* AlN(10-10) with coadsorbed NH2 (one on each surface Al) and H (one on each surface N), etch step *Al + *NH2 + HF(g) + HF(g) → *Al-F + HF(g) + NH3(g) (HF turning NH2 into NH3, with a second HF as the proton's relay), 0.93 nm² supercell: r2SCAN+rVV10 product Al-F bond length (new bond) 1.69 Å